Computed values

* CuNiIr (space group I4mm), at 5 GPa: MS0 density of states within about 0.2 eV of the Fermi level 1.125 states/eV per atom, mean Fermi velocity 3.119 10⁵ m/s